Cs3In4Bi4 (space group I4/mmm) was studied in PBE, from the Fermi surface, where its average plasma frequency ω_p equals 3.31 eV.